Calculated properties

When the aqueous scission of the indium–nitrogen bond in In(OH)2(H2O)-NHIn(OH)2(H2O) (a molecular model for InN) by HF in the presence of H3O⁺ (3 additional explicit water molecules, 1 M preassociated etchant, incoming ligand binds to the metal first) is calculated with ωB97M-V/SMD//B3LYP-D4 (remark: this method missed its lab check; includes the metal's uptake of water; the metal may hold too few waters; forms with a further bridge, which can be much lower, were left out), the reactant-complex free energy at 25 °C, referenced to the free reactants is -128.6 kJ/mol and the relative free energy of the product complex (PC) at 25 °C, with the sum of the isolated reactants set to zero is -155.2 kJ/mol. We ran transition-state theory with Eckart tunneling on ωB97M-V//ωB97X-D3(BJ) on the gas-phase abstraction step Al(CH3CH(CH3)O)(CH3)2 + F → Al(CH3C(CH3)O)(CH3)2 + HF (remark: in ωB97M-V at 300 °C it's limited by collisions, so only an upper bound; overstated, as the saddle lies below the reactants; the pair may be trapped as a complex) and found that its log10 rate constant (cm3 molecule-1 s-1, 100 °C, high-P limit) is -9.3, its log10 rate constant (cm3 molecule-1 s-1, 200 °C, high-P limit) is -9.2, its log10 rate constant (cm3 molecule-1 s-1, 300 °C, high-P limit) is -9.2 and its log10 rate constant (cm3 molecule-1 s-1, 400 °C, high-P limit) is -9.1. When a Zn atom (bonded to 4 O; 2.44 Å from the defect) at interstitial H (charge -1; as a hydroxyl; nearest metals Zn at 2.3 Å, Zn at 2.4 Å, Zn at 2.7 Å, In at 2.7 Å and In at 3.0 Å) in a-In-Zn-O (cation ratio In:Zn = 2:1) is calculated with LAK on r2SCAN geometries (remark: such values missed their lab check; a learned potential made the glass; it may ionize in a larger cell; metals trap two of the electrons, and in HSE06 such forms are almost never as stable as charge +1), the C_Q (e²qQ/h) of ⁶⁷Zn is 36.1 MHz. When CH2 adsorbed on the Ir(111) surface with 1.9 preadsorbed EtCp ligands per nm² (slab cell with a surface area of 1.61 nm²) is calculated with rev-vdW-DF2 (remark: this method missed its lab check on clean surfaces; an adsorbed state may be short-lived), the formation energy (reference species: CH4(g), H2(g)) is 0.75 eV. When an O atom (neighbours Zn at 1.77 Å (which has 2 O), Zn at 1.91 Å (4 O), Zn at 1.92 Å (4 O); 3.07 Å from the defect) at an O vacancy (charge +2; the missing O was bonded to 1 Ga and 2 Zn; nearest metals Ga at 1.8 Å, Zn at 2.1 Å, Zn at 2.5 Å, Zn at 3.2 Å and Zn at 3.6 Å) in a-Ga-Zn-O (cation ratio Ga:Zn = 1:5) is calculated with r2SCAN ΔSCF (remark: not checked against measurements; a learned potential made the glass; without the cell's charged background, about 0.2 eV higher per unit of positive charge), the O 1s binding energy relative to the average for oxygen in the defect-free film is -0.20 eV. When dissolved Be in AlSc in Pm-3m (rich limits from the elemental reference phases or the onset of spontaneous vacancy formation, neglecting secondary compound phases) is calculated with DFT-r2SCAN (remark: this method missed its lab check; may not be converged with the cell's size; this route is in doubt), the Q (V_Sc mechanism, equilibrium, Sc-rich, from the most stable site) is 4.65 eV and the Al-rich equilibrium activation enthalpy of diffusion via V_Sc, with its most stable site as the zero of energy is 1.74 eV. When a Ga atom (bonded to 5 O and 1 H; to 4 O without the defect; 1.81 Å from the defect) at interstitial H (charge -1; as H on metal; nearest metals Zn at 1.6 Å, Ga at 1.8 Å, Ga at 2.6 Å, Ga at 3.2 Å and In at 3.2 Å) in amorphous indium gallium zinc oxide with an atomic ratio of In:Ga:Zn = 1:2:1 is calculated with DFT-r2SCAN (remark: not checked against measurements; a learned potential made the glass; usually not the lowest form at this charge; includes a lasting rearrangement of the glass; without the cell's charged background, about 0.2 eV higher per unit of positive charge; with the core hole its sign may differ), the initial-state ΔBE(Ga 1s) vs. the Ga mean in the defect-free film is -0.17 eV and the defect-induced initial-state shift in the Ga 1s binding energy of the same atom is -0.28 eV. When an O atom (bonded to 2 In and 2 Zn; 2.79 Å from the defect) at an O vacancy holding one H (charge -1; as H on metal; the missing O was bonded to 2 In, 1 Ga and 1 Zn; nearest metals In at 2.0 Å, In at 2.2 Å, Zn at 2.5 Å, Ga at 3.0 Å and Zn at 3.1 Å) in amorphous indium gallium zinc oxide with an atomic ratio of In:Ga:Zn = 2:1:3 is calculated with HSE06 on r2SCAN geometries (remark: such values missed their lab check; a learned potential made the glass; metals trap two of the electrons, and in HSE06 such forms are almost never as stable as charge +1; the sign means little, as η is near 1), the ¹⁷O quadrupolar coupling constant C_Q is 2.11 MHz. When a polar Pca2_1 Hf0.5Zr0.5O2(001) slab between the (110) faces of two molybdenum electrodes shorted together (8 cation planes thick, ordered alloy, bcc Mo strained to fit the film, abrupt single-domain model, polarization counted from cubic fluorite, with Sr in place of all the outermost cations and 1 O removed for each outermost cation at its top interface, at the bottom electrode) is calculated with PBEsol with a finer k-mesh on r2SCAN+rVV10 geometries (remark: the same calculation in r2SCAN+rVV10 missed its lab check; includes any change in the interface's bonding), the electron barrier change ΔΦn upon polarization switching (away from the electrode minus toward it) is 0.38 eV. When gaseous S(OH)(OtBu) (name: (tert-butoxo)(hydroxo)sulfur) is calculated with binary-encounter-Bethe (BEB) theory on G0W0 levels//ωB97X-D3(BJ) (remark: not checked against measurements), the total cross section for ionization by electron impact at 70 eV is 18.7 Å², the total cross section for ionization by electron impact at 100 eV is 18.4 Å², the total cross section for ionization by electron impact at 200 eV is 14.8 Å², the total cross section for ionization by electron impact at 500 eV is 8.73 Å² and the total cross section for ionization by electron impact at 1000 eV is 5.31 Å². We ran r2SCAN + harmonic transition-state theory on S migration by the interstitial mechanism in TiAlN2 in I41/amd (at rest S takes a site of N and pushes that atom out, in the fastest direction, within the (001) plane, under 1 bar each of H2S and H2, as if the solution stayed dilute and no compound formed) (remark: not checked against measurements; the small cell strains the interstitial, raising its energy; the small cell strains the saddle, raising its energy; one saddle of the network is mostly a move of host atoms, with an assumed prefactor; a lower path may have been missed) and found that its log₁₀ of the permeability Φ (atoms m⁻¹ s⁻¹) at 100 °C is -115.8, its log₁₀ of the permeability Φ (atoms m⁻¹ s⁻¹) at 400 °C is -55.6 and its log₁₀ of the permeability Φ (atoms m⁻¹ s⁻¹) at 800 °C is -27.5. When gaseous Zn(OEt) (name: ethoxozinc) is calculated with binary-encounter-Bethe (BEB) theory on G0W0 levels//ωB97X-D3(BJ) (remark: not checked against measurements), the Maxwell-averaged electron ionisation rate coefficient ⟨σv⟩ at Te = 2 eV is 3.9e-16 m³/s, the Maxwell-averaged electron ionisation rate coefficient ⟨σv⟩ at Te = 3 eV is 2.7e-15 m³/s, the Maxwell-averaged electron ionisation rate coefficient ⟨σv⟩ at Te = 5 eV is 1.5e-14 m³/s and the Maxwell-averaged electron ionisation rate coefficient ⟨σv⟩ at Te = 10 eV is 7.5e-14 m³/s.